Calculated properties

With r²SCAN+rVV10, we obtain for the etch step *InF3 + *O + HF(g) + HF(g) → *InF3-F + *O-H + HF(g) (HF splitting its H-F bond over InF3 and O, with a second HF as the proton's relay) on fluorinated bixbyite In2O3(111) at 10.1 F/nm² (at a site with one In that starts bonded to O at 2.09, O at 2.17, O at 2.29, F at 2.11, F at 2.16 and F at 2.24 Å, 1.78 nm² cell) (remark: a surface atom is also pulled from its site; the surface has many forms, and lower ones may exist) a length of the new indium–fluorine bond in the reaction product of 1.98 angstrom and a length of the new oxygen–hydrogen bond in the reaction product of 1.00 angstrom.